Simulation summary

tetragonal SnY5Te4 in I4/m, tetragonal, (110) facet by r2SCAN => WF 2.8 eV
BaBi3 in Pm-3m, (221) surface by r2SCAN+rVV10 => WF 3.5 eV
cubic Ni4CuS8 in F-43m, cubic, (100) facet by r2SCAN => WF 5.6 eV
tetragonal Al4ZnNi2Hf in I4/mmm, tetragonal, (114) facet, no spin by r2SCAN => WF 4.3 eV
monoclinic RhMnSb6 in C2/m, monoclinic, (10-1) facet by r2SCAN => WF 4.6 eV
orthorhombic Bi4Ba3Li4 in Immm, orthorhombic, (121) facet by r2SCAN+rVV10 => WF 3.6 eV
tetragonal Ga6TiLi in P4/mmm, tetragonal, (211) facet by r2SCAN => WF 4.1 eV
orthorhombic Cr3Mo in Cmcm, orthorhombic, (110) facet by r2SCAN => WF 4.0 eV
cubic IrMo3 in Pm-3n, cubic, (221) facet by PBEsol => WF 4.4 eV
β-Nb2C, (10-10) facet by r2SCAN => WF 3.3 eV
Sr5Rh14B10 in Fmmm, (105) surface by r2SCAN => WF 3.2 eV
orthorhombic Zr3GeO in Cmcm, orthorhombic, (130) facet by r2SCAN => WF 3.6 eV
Sc4Zn in I4/mmm, (105) surface by r2SCAN => WF 3.7 eV
Sc5TeSe5 in C2/m, (101) surface by r2SCAN => WF 3.4 eV
tetragonal Co2YB2 in I4/mmm, tetragonal, (105) facet, no spin by r2SCAN => WF 3.3 eV
orthorhombic Au2Ca3Ge3 in Cmcm, orthorhombic, (010) facet by r2SCAN => WF 3.0 eV
rhombohedral Sb4TeSe2 in R-3m, rhombohedral, (10-11) facet by r2SCAN+D4 => WF 4.6 eV
tetragonal Pt2DySi2 in P4/nmm, tetragonal, (201) facet by r2SCAN => WF 4.1 eV
monoclinic Cr3Tl2Te6 in C2/m, monoclinic, (001) facet by r2SCAN => WF 3.8 eV
L10-ordered GaMn, (101) facet by r2SCAN+rVV10 => WF 4.6 eV
orthorhombic Sc5SbS4 in Immm, orthorhombic, (105) facet by r2SCAN => WF 3.1 eV
D022 Al3Nb in I4/mmm, tetragonal, (101) facet by r2SCAN => WF 4.4 eV
tetragonal MnTa8 in I4/mmm, tetragonal, (310) facet, no spin by r2SCAN => WF 4.0 eV
monoclinic Sc5S7 in C2/m, monoclinic, (31-1) facet by r2SCAN => WF 3.6 eV